formula & case & method & remark & energy of the transition state relative to the neutral dangling bond alone and H2O in the gas [eV] \\
\hline
C_2O≡Si• near the interface of SiO2 on 3C-SiC(001) & 0.8 Å into the 3C-SiC from interface 1, total charge 0, reaction: Si• + H2O → Si-OH + H & DFT (r2SCAN) & one path at one site in one model; the bonds that change differ from those named; a higher saddle may be missing; more than one step, with one saddle converged; not checked against measurements & 2.03 \\